r²SCAN+rVV10 gives Ruddlesden-Popper-type Sr5Ti4O13 with 1 La and 1 Al substituting for Sr and Ti, respectively, per 2 formula units (lowest arrangement found, stress-free, space group C2) (remark: not checked against measurements) a mean bond length of Al of 1.918 Å, a shortest bond of Al of 1.896 Å, an effective coordination number of Al of 6, a largest displacement of Al from its ideal site of 0.03 Å and a largest displacement of O from its ideal site of 0.29 Å.